Formula; Symmetry; Theory; Formation energy from the elements [eV atom⁻¹]
GeBr₃; C2/m; r²SCAN+D4; -0.65
VCO3; R-3c; DFT (r2SCAN); -1.85
Rb₂CoMnO₄; I-4; DFT (r2SCAN); -1.68
Cr4ReB5; Cmcm; DFT-PBE; -0.45
CsOsF₆; F-43m; DFT (r2SCAN); -2.39
Mg₄AlSbTe₄; P3m1; DFT (r2SCAN); -0.87
Ta₂CoC₂; Immm; DFT (r2SCAN); -0.03
ordered Sn₀.₆Ge₀.₄O₂; P4₂/mnm; DFT (r2SCAN); -1.81